We ran PBEsol on a substitutional Cl impurity at the C site (site 4 of 4) in C$_{4}$NbTa$_{7}$ [P3m1, No. 156] (1 in 16) and found that its substitutional energy is 4.12 eV.

We ran PET-OMat-S (machine-learned potential) on a substitutional Au impurity at the Ga site in Heusler Co$_{2}$GaMn (1 in 8) and found that its substitutional energy is 2.01 eV.

We ran r²SCAN on H substituting for O (6-fold site) in Ba3SrTa2O9 [P-3m1] (1 in 27) and found that its substitutional energy is 5.71 eV.

When Pt substituting for B in AgBC4N4 [P-43m] (1 in 4) is calculated with MS0 (remark: doubtful: it includes the strain energy of another functional's geometry), the substitutional energy is 3.12 eV.

When a substitutional Si impurity at the Be site in alpha-BeO (1 in 24) is calculated with LAK (remark: doubtful: it includes the strain energy of another functional's geometry), the substitutional energy is 7.90 eV.

We ran r²SCAN on Sn substituting for V in Mg3V2O8 [R-3m] (1 in 4) and found that its substitutional energy is 6.22 eV.

We ran r2SCAN+D3(BJ) on a substitutional I impurity at the Se site (site 3 of 3) in MoSSe [P3m1, No. 156] (1 in 12) and found that its substitutional energy is 1.82 eV.

When S substituting for O (site 2 of 4) in Cd2SnSi2O8 [C2/m] (1 in 16) is calculated with r²SCAN, the substitutional energy is 3.86 eV.

When Cl substituting for F (2-fold site) in a sheet of PtOF2 (1 in 16) is calculated with r²SCAN (remark: doubtful: the cell isn't fully relaxed), the substitutional energy is 1.37 eV.

When a substitutional Pt impurity at the Rh site (site 1 of 3) in B$_{4}$La$_{2}$Rh$_{5}$ [Fmmm, No. 69] (1 in 15) is calculated with r2SCAN+rVV10, the substitutional energy is 0.17 eV.

When Sc substituting for Al in tau-MnAl [P4/mmm] (1 in 16) is calculated with r²SCAN, the substitutional energy is 0.97 eV.

When Ti substituting for Ca in Ca2CoC [I-42d] (1 in 12) is calculated with r2SCAN+SOC (remark: doubtful: it includes the strain energy of another functional's geometry), the substitutional energy is 0.51 eV.

We ran r²SCAN on a substitutional Te impurity at the Sb site in Al$_{6}$As$_{4}$PSb [Pm, No. 6] (1 in 4) (remark: doubtful) and found that its substitutional energy is 0.28 eV.

We ran SevenNet-l3i5 (machine-learned potential) on a substitutional Ga impurity at the In site in AlInMgTe$_{4}$ [I-4, No. 82] (1 in 5) and found that its substitutional energy is 0.03 eV.

We ran PBEsol on Bi substituting for As (site 4 of 5) in Ga7AlP3As5 [Cm] (1 in 10) and found that its substitutional energy is 1.31 eV.

When Co substituting for Si (site 1 of 3) in Ta5Si3 [Fmmm] (1 in 12) is calculated with PET-OMat-S (machine-learned potential), the substitutional energy is 1.43 eV.

We ran LDA on a substitutional Se impurity at the O site (site 1 of 3) in keatite (O$_{2}$Si) (1 in 24) (remark: doubtful: it includes the strain energy of another functional's geometry) and found that its substitutional energy is 4.78 eV.

When a substitutional Fe impurity at the Rh site in Co$_{2}$RhTi [P4/mmm, No. 123] (1 in 8) is calculated with r2SCAN+rVV10 (remark: doubtful: the cells may be in different spin or electronic states, so their differences needn't come from the stated change), the substitutional energy is -2.53 eV.

When a substitutional Pt impurity at the Ni site in HfNi$_{2}$Si$_{2}$ [I4/mmm, No. 139] (1 in 10) is calculated with r²SCAN, the substitutional energy is -0.05 eV.

When a substitutional Au impurity at the Ag site (next to 10 Ag and 2 As) in Ag$_{8}$As [I4/mmm, No. 139] (1 in 24) is calculated with WC (remark: doubtful: it includes the strain energy of another functional's geometry), the substitutional energy is -0.08 eV.

When a substitutional Sb impurity at the Se site (site 3 of 4) in Cd$_{5}$S$_{2}$Se$_{4}$Zn [Cm, No. 8] (1 in 12) is calculated with BEEF-vdW (remark: doubtful: it includes the strain energy of another functional's geometry), the substitutional energy is 2.30 eV.

We ran r²SCAN on Pd substituting for Cu in CuAuSn [I4/mmm] (1 in 10) and found that its substitutional energy is -0.69 eV.

When a substitutional Si impurity at the Al site (site 4 of 4) in Al$_{7}$As$_{5}$N$_{2}$ [Cm, No. 8] (1 in 14) is calculated with r²SCAN, the substitutional energy is 1.25 eV.

We ran HSE06 on a substitutional Au impurity at the Pt site (site 1 of 2) in D0c AlPt$_{3}$ (1 in 24) (remark: doubtful: it includes the strain energy of another functional's geometry) and found that its substitutional energy is 0.70 eV.

We ran PET-OMAD-S (machine-learned potential) on a substitutional Sb impurity at the Ge site (site 7 of 7) in Ge$_{7}$Si$_{6}$Sn [Cm, No. 8] (1 in 21) and found that its substitutional energy is 0.73 eV.

We ran r2SCAN+rVV10 on a substitutional Ga impurity at the Mn site in MnSe$_{4}$Y$_{2}$ [I4$_{1}$/amd, No. 141] (1 in 4) and found that its substitutional energy is 1.23 eV.

When a substitutional vanadium impurity at the Ru site in marcasite-type N$_{2}$Ru (1 in 8) is calculated with MS-PBEl (remark: doubtful: it includes the strain energy of another functional's geometry), the substitutional energy is -1.72 eV.

We ran PET-OMat-S (machine-learned potential) on a substitutional Ge impurity at the Si site in Ir$_{3}$NiSi$_{2}$ [P-4m2, No. 115] (1 in 8) and found that its substitutional energy is 1.28 eV.

When a substitutional Nb impurity at the Ta site in a sheet of CS$_{2}$Ta$_{2}$ (1 in 14) is calculated with PET-OMAD-S (machine-learned potential), the substitutional energy is 0.07 eV.

When Ag substituting for Pt in Ir3Pt [C2/m] (1 in 9) is calculated with vdW-DF2 (remark: doubtful: it includes the strain energy of another functional's geometry), the substitutional energy is 0.48 eV.

We ran r²SCAN on a substitutional Ge impurity at the P site in CoH$_{2}$KO$_{5}$P [Pmn2$_{1}$, No. 31] (1 in 4) (remark: doubtful) and found that its substitutional energy is 3.92 eV.

When a substitutional La impurity at the Sr site in Cr$_{2}$P$_{2}$Sr [I4/mmm, No. 139] (1 in 5) is calculated with AM05 (remark: doubtful: it includes the strain energy of another functional's geometry), the substitutional energy is -0.66 eV.